First-principles data

formula & system & theory & remark & result \\
\hline
gas-phase dissociative ionization e⁻ + SnH3(tBu) → SnH3⁺ + tBu + 2 e⁻ & - & r²SCAN-D4//ωB97X-D3(BJ) & not checked against measurements & E_th (thermochemical, 0 K) 9.91 eV \\
single gas-phase pair of neutral W and Ir atoms & lowest electronic state found, classical scattering by the repulsive part of the potential, by centre-of-mass energy & scalar-relativistic ωB97M-V & not checked against measurements & diffusion cross section at 100 eV 5.11 Å²; diffusion cross section at 300 eV 3.54 Å²; diffusion cross section at 1000 eV 2.17 Å²; diffusion cross section at 3000 eV 1.29 Å² \\